Formula  Space group  Method  Formation energy [eV per atom]
Ga4AlP4Sb  Imm2, no. 44  HSE06  -0.5